DFT results

tetragonal HgTl2Sb (P4/mmm, No. 123) was studied in r2SCAN+rVV10, where its shear modulus equals 10 GPa and its tensile modulus equals 27.9 GPa.

cherepanovite (RhAs) was studied in r2SCAN+rVV10, where its shear modulus equals 71 GPa and its tensile modulus equals 189 GPa.